Cd3 Cl1 I2 Sb1 (space group Pm), Br-for-I substitution (Br_I) (2-fold site), substitution level 1/8 / r2SCAN+D4 (remark: doubtful: it includes the strain energy of another functional's geometry) / substitution energy -0.30 eV
lithium sodium fluoride LiNa2F4 (space group Fd-3m) / DFT (r2SCAN) / cell parameter a 8.884 angstrom
intermetallic Ni2InSn3 (space group P4_2/mcm) / PET-OMat-S (machine-learned potential) / heat of formation -0.19 eV/atom
intermetallic NbMo4(0 1 0) surface (space group Fmmm), 9.0 Å thick film / HISS (remark: doubtful: it includes the strain energy of another functional's geometry) / specific surface energy 3.30 J/m2